With r2SCAN, we obtain for the (112) surface of K4ReO5 (I4) (remark: perhaps lowered by a distortion) a surface energy σ of 0.34 J m⁻². Calculations on ordered In0.125Ga0.875As (F-43m) with derived from AMSET without the carriers' screening of phonons (r2SCAN's bands fitted to HSE06's, with spin-orbit coupling), and from the phonons' Boltzmann equation (r2SCAN) yield a ZT_max (p-type, T = 600 K, κph scaled from 300 K) of 0.162. With r2SCAN, we obtain for the (11-20) surface of ErFe6Ge6 (P6/mmm) a surface energy σ of 1.45 J m⁻². Calculations on Ta2Se9 (P-1) with r2SCAN+rVV10 yield a ρ_calc of 6.27 g cm⁻³, a ΔE vs. competing phases of 31 meV atom⁻¹ and a cohesion energy of 4.25 eV atom⁻¹.